Within r²SCAN+rVV10, La6PdTe2 [P-62m, hexagonal] is found to have a total magnetic moment per atom of 0.03 μB/atom.

Within r2SCAN meta-GGA, RuSe6Ti3 [R-3, rhombohedral] is found to have a total magnetic moment per atom of 0.08 μB/atom.

Within r²SCAN+rVV10, Ag3CeTe3 [R-3, rhombohedral] is found to have a total magnetic moment per atom of 0.14 μB/atom.

Cl8Cu3Os [C222, orthorhombic] was studied in r2SCAN meta-GGA, where its total magnetic moment per atom equals 0.25 μB/atom.

Within r2SCAN meta-GGA, Cr2MnSi6 [C222, orthorhombic] is found to have a total magnetic moment per atom of 0.00 μB/atom.

Co12P7Ta2 [P-6, hexagonal] was studied in r2SCAN meta-GGA, where its total magnetic moment per atom equals 0.44 μB/atom.

Within r2SCAN meta-GGA, Al12FeHf3 [P4/mmm, tetragonal] is found to have a total magnetic moment per atom of 0.00 μB/atom.

FeGe4Ni [I4/mcm, tetragonal] was studied in r2SCAN meta-GGA, where its total magnetic moment per atom equals 0.00 μB/atom.

Within r2SCAN meta-GGA, Co3Ir12Ru [P4/mmm, tetragonal] is found to have a total magnetic moment per atom of 0.00 μB/atom.

Y6Co2Ru [Immm] was studied in r2SCAN meta-GGA, where its total magnetic moment per atom equals 0.06 μB/atom.

Within r²SCAN+U, CoLi2O8W2 [P-1, triclinic] is found to have a total magnetic moment per atom of 0.00 μB/atom.

Within r²SCAN+U, CuFeO6Sr2 [Fm-3m, cubic] is found to have a total magnetic moment per atom of 0.00 μB/atom.

AgF2Ni [R-3m, rhombohedral] was studied in r²SCAN+U+rVV10, where its total magnetic moment per atom equals 0.50 μB/atom.

Within r²SCAN+U, VPO4·H2O [C2/c, monoclinic] is found to have a total magnetic moment per atom of 0.22 μB/atom.

AlMn2Zr3 [P4/mmm, tetragonal] was studied in r2SCAN meta-GGA, where its total magnetic moment per atom equals 0.00 μB/atom.

Within r²SCAN+U, AlFeO4Sr [I-4, tetragonal] is found to have a total magnetic moment per atom of 0.00 μB/atom.

Within r²SCAN+rVV10, K3PuSe6Th2 [C2/m, monoclinic] is found to have a total magnetic moment per atom of 0.00 μB/atom.

Within r²SCAN+U, CoW(PO4)2 [P21/m] is found to have a total magnetic moment per atom of 0.00 μB/atom.

Within r2SCAN meta-GGA, AuCo4Se8 [F-43m, cubic] is found to have a total magnetic moment per atom of 0.00 μB/atom.

Within r²SCAN+U+rVV10, Cd3Cl8Cu [C2/m, monoclinic] is found to have a total magnetic moment per atom of 0.00 μB/atom.

Al2CoS4 [Fd-3m, cubic] was studied in r2SCAN meta-GGA, where its total magnetic moment per atom equals 0.00 μB/atom.

FeO6Sc2V [P1, triclinic] was studied in r²SCAN+U, where its total magnetic moment per atom equals 0.00 μB/atom.

Within r²SCAN+rVV10, InK3Pa2Te6 [C2/m, monoclinic] is found to have a total magnetic moment per atom of 0.00 μB/atom.

Within r2SCAN meta-GGA, Cu3Mo2O9 [P-1] is found to have a total magnetic moment per atom of 0.00 μB/atom.